Simulation summary

Crystal & Symmetry & Functional & DOS near E_F (about ±0.4 eV) [states/eV per atom] & Spin polarization near the Fermi level [%] & Highest spin magnetic moment among all atomic sites [Bohr magnetons] \\
\hline
FePtPdCu & #119 & DFT (PBEsol) & 0.561 & -41.80 & 3.189 \\